Computed values

Within rev-vdW-DF2, the reaction AlH(CH3)2* → Al(CH3)2* + H* on Al-terminated γ-TiAl(110) precovered with 17.5 Al per nm² (supercell area of 1.37 nm²) is found to have an Al–H distance in the transition state, breaking bond of 2.76 Å, a magnitude of the imaginary frequency at the transition state in the rigid-slab approximation of 596 cm-1, a Bader charge on the adsorbate in the transition state (net) of -0.53 e and a ZPE correction to E<sub>a</sub>,fwd of -0.09 eV.
the reaction AlH(acac)* → Al(acac)* + H* on Al/Cu-terminated η2-CuAl(001) (axes b < c < a) (acac: acetylacetonate) was studied in rev-vdW-DF2, where its Al–H distance in the transition state, breaking bond equals 2.57 Å, its magnitude of the imaginary frequency at the transition state in the rigid-slab approximation equals 458 cm-1, its Bader charge on the adsorbate in the transition state (net) equals -1.54 e and its ZPE correction to E<sub>a</sub>,fwd equals -0.07 eV.